Calculated properties

HfZn₃ (Pm-3m)
functional: RPBE
elastic stiffness coefficient c44: 68.43 GPa
isotropic Poisson ratio (VRH): 0.313
polycrystalline longitudinal elastic wave velocity vl: 3.993 km/s
aggregate shear-wave velocity VS: 2.082 km/s
Debye temperature ΘD from the average sound velocity: 269.7 K